compound; system; functional; remark; energy gain on capture of a free O atom (positive if bound) without change of the charge state +1 [eV]; energy gain on capture of a free O atom (positive if bound) without change of the charge state 0 [eV]; energy gain on capture of a free O atom (positive if bound) without change of the charge state -1 [eV]; energy released on binding a free O atom, with the Fermi level at the valence-band maximum of amorphous Si3N4 [eV]; E_bind of O (isolated-atom reference, positive = stable against loss of the atom), EF at mid-gap of amorphous Si3N4 [eV]; binding energy with respect to atomic O (positive = exothermic binding) at EF = EC of amorphous Si3N4 [eV]
near-interface V_N plus O for SiO2 on Si3N4; in the amorphous SiO2, 1.1 Å away from interface 1; hybrid DFT (HSE06); "one site in one model; the defect moves or rebonds away from this site; its rebonding leaves an atom further out short of a bond; not checked against measurements"; 6.77; 6.32; 6.58; 6.77; 6.54; 6.58